Computed values

According to vdW-DF2, hexafluoroacetylacetone (enol) adsorbed on TiN(111), with a full layer of NH in the places of the next N (coverage 1.08 × 10¹⁴ cm⁻², molecular state) (remark: an idealized termination; a bond of the surface opens) has a shortest O(adsorbate)-Ti(surface) bond length of 1.93 Å. According to r2SCAN+rVV10, H2O adsorbed on fluorinated rutile TiO2(110) with 5.2 terminal and 5.2 bridging F per nm² (coverage 0.87 × 10¹⁴ cm⁻², molecular state) (remark: the surface is metastable, as it has a lower form) has a shortest O(adsorbate)-Ti(surface) bond length of 2.19 Å, a shortest H···F hydrogen-bond distance (adsorbate O-H donor) of 1.83 Å and a largest change in O-H bond length on adsorption of 0.015 Å. At the rev-vdW-DF2 level, CH3O/C54-TiSi2(131) (Si/Ti-terminated, axis convention a < b < c) shows a shortest adsorbate-to-substrate O–Ti bond distance of 1.78 Å, a C–H bond length in the adsorbate of 1.10 Å and a C–O bond length in the adsorbate of 1.40 Å.